DFT results

RPBE gives Co at the Σ13 (31-40)[0001] symmetric tilt grain boundary in hcp Ru (one solute atom per 0.83 nm²) (remark: the same calculation in r2SCAN missed its lab check) a min E_seg vs. substitutional solute in bulk Ru (E_seg < 0: segregation favored) of -0.45 eV.
r2SCAN + a Boltzmann size-effect model gives MgPd5P (space group P4/mmm) ((111) top surface, current along [1-10], single crystal with fully diffuse surfaces) (remark: not checked against measurements; its bulk resistivity comes from a calculation that missed its lab check) a ρ(295 K) of a square wire, w = h = 5 nm of 55.1 μΩ-cm, a ρ(295 K) of a square wire, w = h = 10 nm of 34.2 μΩ-cm and a ρ(295 K) of a square wire, w = h = 20 nm of 23.2 μΩ-cm.
harmonic transition-state theory on RPBE//rev-vdW-DF2 predicts that decomposition of adsorbed (CH₃)₂NNH₂ to adsorbed N(CH₃)₂ and adsorbed NH₂ on Rh(111) with 6.0 preadsorbed N atoms per nm² (supercell area of 1.01 nm²) (remark: the layer has a lower arrangement that the search missed; the layer rearranges into a higher form than its reference, and a lower one may exist; any barrier to entering the layer is left out) has a log10(sr) at 300 °C, with sr the reactive sticking coefficient without blocking by the layer of -7.7.
HSE06 on r2SCAN geometries predicts that an O atom (bonded to 2 In, 1 Ga and 1 Zn; 3.09 Å from the defect) at interstitial H (charge -1; as H on metal; nearest metals Ga at 1.8 Å, In at 1.8 Å, Zn at 2.9 Å, In at 3.0 Å and In at 3.3 Å) in a-InGaZnO (In:Ga:Zn = 3:1:2) (remark: such values missed their lab check; a learned potential made the glass; usually not the lowest form at this charge) has a C_Q (e²qQ/h) of ¹⁷O of -1.62 MHz.